Calculated properties

Crystal, Space group, System, Functional, Remark, Result
PdGeS3, C2/m, "point defect Va_Ge^×, under germanium-rich conditions", r2SCAN+rVV10, ends as S on Ge's site beside a vacancy of S, ΔM_tot 0.0 Bohr magnetons
DyPdBi intermetallic, F-43m, "point defect C_Bi, in the growth regime where the defect forms most readily", r2SCAN with HSE06 band edges, -, E_form (EF at midgap) 4.32 eV
Hf(SeO3)2, P21/c, "(011) slab, O termination above Se and O", r2SCAN, -, "calculated Eg,surf 3.28 eV"
AgGa0.625In0.375Se2, I-42d, chemically disordered alloy, HSE06, -, calculated energy gap including spin-orbit interaction 1.18 eV; calculated bowing constant of the band gap 0.12 eV
Ca(SH)Br, P63mc, -, r2SCAN+rVV10, -, "calculated single-layer band gap 4.74 eV; calculated Eg,dir (monolayer) 4.96 eV"
ordered Mg0.75Zn0.25O, Pm-3m, "(100) slab, Mg2O2 termination above MgZnO2, from the bulk band edges", HSE06, -, electron affinity χ 1.00 eV
BiSbS3, Pnma, "(103) slab, S termination above S, S, BiSb (out of BiSbS) and BiSbS, from the bulk band edges", r2SCAN+rVV10, -, IP 5.61 eV
high-pressure clinoenstatite (MgSiO3), -, point defect Va_Si, r2SCAN with HSE06 band edges, -, (3-/4-) transition level above the valence band 4.95 eV; (3-/4-) transition level below the conduction band 1.68 eV
CrSeI, Cmcm, -, r2SCAN+rVV10, -, magnetic moment 1.00 μB/atom
MoMn2B4 (molybdenum manganese boride), Immm, "(011) slab, half a layer of Mo termination above Mn", r2SCAN, -, out-of-plane displacement of outer molybdenum atoms (positive away from the slab centre) -0.23 Å
monoclinic RbTaO3, -, "point defect Cl_O, 4i Wyckoff site with reduced coordinates (0.33, 0, 0.91)", r2SCAN with HSE06 band edges, -, number of unpaired electrons in the +1 charge state 0.00; number of unpaired electrons in the 0 charge state 1; number of unpaired electrons in the -1 charge state 0.00
IrF3, R-3c, "interstitial Cu, in the growth that favours it most", r2SCAN with HSE06 band edges, -, E_form (EF at midgap) 4.65 eV
Li7NbO6 (lithium niobium oxide), R3, "point defect Va_O^×, Wyckoff position 9b (0.05, 0.68, 0.1), in the O-rich limit", r2SCAN, -, formation energy before geometry optimization 7.02 eV; ΔM_tot 0.0 Bohr magnetons
NbPt2Se3 (niobium platinum selenide), P21/m, -, r2SCAN+rVV10, -, cell volume per atom 21.5 Å³ per atom
Al2GeO5, Pnnm, "point defect Va_O, Wyckoff position 4g (0.07, 0.14, 0)", HSE06, "further charges may be stable; The perfect crystal gains by a distortion that a defect or a carrier set off in another calculation, so it is probably unstable at 0 K, and these numbers are for the undistorted form", (2+/+) double donor level above the valence band 2.57 eV; (2+/+) double donor level below the conduction band 3.13 eV; (+/0) donor level above the valence band 2.59 eV; donor ionization energy (+/0) 3.11 eV
Sr2TaN3 (strontium tantalum nitride), C2/c, -, r2SCAN with HSE06 band edges, only lower bounds, p-type doping limit above the VBM 0.54 eV; n-type doping limit (E_CBM − EF) -0.24 eV
EuAg5, P6/mmm, "(10-11) surface, ending in half a plane of Ag over Ag and EuAg2", r2SCAN, -, on-site magnetic moment μ of the outermost Eu atoms 6.92 Bohr magnetons
KCr5S8, C2/m, "(010) surface, ending in KCr5S8 over KCr5S8, from the bulk band edges", r2SCAN, -, electron affinity χ 4.30 eV
HfMoO4 (hafnium molybdenum oxide), C2/m, "(110) slab, O termination above Hf, from the bulk band edges", r2SCAN+U, -, IP 6.74 eV
Sr3Al2NbO9 (strontium aluminum niobium oxide), P-3m1, "(0001) slab, half a layer of Nb termination above SrO3", r2SCAN, -, avg. surface energy γs 1.72 J/m²; mean direction-averaged surface stress (tensile positive) 0.3 N/m
HfZrO4, Pc, "Sr on Hf's site next to Ta on Hf's site, an ordered alloy", HSE06, -, (-/2-) double acceptor level above the valence band 5.01 eV; (-/2-) double acceptor level below the conduction band 0.58 eV; (2-/3-) triple acceptor level above the valence band 5.28 eV; (2-/3-) triple acceptor level below the conduction band 0.30 eV
NaCu(SO4)F, C2/c, "(110) surface, ending in O over Na, from the bulk band edges", HSE06, -, IP 8.60 eV
ThSiSe, I4/mmm, -, r2SCAN, -, nearest-neighbour Si–Si distance 2.83 Å; shortest Th–Se bond length 3.01 Å
MoTeO6, R-3, point defect H_i, DD-RSH-CAM, -, (+/-) transition level above the valence band 3.29 eV; (+/-) transition level below the conduction band 0.17 eV